DFT results

| compound | space group | system | functional | result |
|---|---|---|---|---|
| SnCSi6 | P-42m | +1.5% uniaxial strain along [001] | GFN1-xTB (tight binding) | energy relative to the unstrained cell 1.108 meV/atom; uniaxial stress, positive in tension 1.153 GPa |
| Ta3WC4 | C2/m | -3% biaxial strain in the (001) plane | PET-OMAD-S (machine-learned potential) | energy relative to the unstrained cell 37.21 meV/atom; mean in-plane stress, positive in tension -19.26 GPa |